DFT results

Compound  Space group  Functional  Remark  Magnetic moment [μB/atom]
Cu5Al  P-62m, #189  r2SCAN  -  0.00
christelite (Cu2Zn3(SO4)2(OH)6·4H2O)  -  r²SCAN+rVV10  -  0.00
MgOsSi  Fdd2, #43  r2SCAN  -  0.00
Hf3GeB4  P-6m2, #187  PBE  -  0.00
Na2AuSb  Cmcm, #63  HSEsol  -  0.00
titanium diberyllide  P6/mmm, #191  r2SCAN  -  0.00
FeSb2O6  P4_2/mnm, #136  r²SCAN+U  the magnetic order is undecided  0.00
SrFe2O4  P21/c  r²SCAN+U  -  0.00
Tl5YS4  R3m  r²SCAN+rVV10  -  0.00
KLuHgTe3  Cmcm, #63  r2SCAN  -  0.00
cesium hexachlorotantalate  C2/c, #15  HSEsol  -  0.00
CdSbS2Br  C2/m, #12  r²SCAN+rVV10  -  0.00
NaMgSc3F12  P3  r2SCAN  -  0.00
LiFe2OCl5  Cm, #8  r²SCAN+U+rVV10  -  0.00
NiInO3  Cmcm, #63  r²SCAN+U  -  0.00
hafnium titanate  I4_1/a, #88  r2SCAN  -  0.00